* β-K2SO4-type Tl<sub>2</sub>SeO<sub>4</sub>: r²SCAN+rVV10 net magnetization 0.0 μ_B/atom